Calculated properties

Task: estimate the HSE06 result for ZnHgCd₂S₄ (space group P3m1).
Answer: theoretical band gap 1.67 eV

Task: estimate the r2SCAN0 result for CsSiS₃ (space group P1̄) (+0.75% uniaxial strain along [100]).
Answer: theoretical band gap 4.22 eV

Q: What does PBEsol give for BiInO₄ (space group P2/c)?
A: The formation energy is -1.18 eV per atom.

Q: What does PBEsol give for Ca4HgO5 (space group I4/m) (on the lattice of Cd4HgO5) (remark: without LO-TO splitting)?
A: The highest zone-center phonon is 409 cm⁻¹.